Within an optimally tuned hybrid (PBE-based), Ag2HgGeSe2S2 (C2) is found to have a tuned short-range Fock exchange fraction α of 28.4 % and a spread of the WF selected for tuning of 2.41 Å².

BiSc₃Nb₄(PO₄)₈(SO₄)₄ (#1) was studied in an optimally tuned hybrid (PBE-based), where its tuned short-range Fock exchange fraction α equals 34.0 % and its spread of the WF selected for tuning equals 0.88 Å².